Calculations on an aluminum antisite on the hafnium site in Ca2Al2Hf2O9 (Pbcn) (at the defect's most favorable μ limit) with r²SCAN with HSE06 band edges yield a defect formation energy at the valence band maximum (q = 0) of 1.83 eV and a defect formation energy at the valence band maximum (q = -1) of 3.56 eV. Calculations on a substitutional chlorine impurity at the oxygen site in Sn3O4 (P2_1/c) (4e (0.23, 0.68, 0.5), under optimal growth conditions for forming this defect) with r²SCAN+rVV10 with HSE06 band edges yield a defect formation energy at the valence band maximum (q = +1) of -0.09 eV.